We ran rev-vdW-DF2 on cyclo[CH2CHCHCHCHCH] adsorbed on Ir(100) (remark: this method missed its lab check) and found that its E_f (vs. CH4(g), H2(g)) is 3.28 eV.
We ran RPBE//rev-vdW-DF2 on CH3CHI on F/Mo(110) at an F precoverage of 10.7 atoms/nm² (surface cell area 1.12 nm²) (remark: the same calculation in rev-vdW-DF2 missed its lab check on clean surfaces; the layer rearranges into a higher form than its reference, and a lower one may exist; an adsorbed state may be short-lived; the layer has a lower arrangement that the search missed) and found that its formation energy E_f with respect to gaseous CH4, HI and H2 is 2.44 eV.